Calculated properties

crystal  case  theory  remark  infrared intensity (per cell, field normal to the surface) [km/mol]
(101) surface of α-cristobalite SiO2 with 4.9 Q³ silanols/nm²  band of the bend of OH bonded to Si (the lower in wavenumber of 2 such; one mode per cell) at the reacting site after the step O-HfCl3* + tBuOH → O-HfCl2(OtBu)* + HCl (earlier: HfCl4 binds at O-H and loses Cl as HCl), in-plane cell area of 1.6 nm²  PBEsol  not checked against measurements; the product may have lower forms  76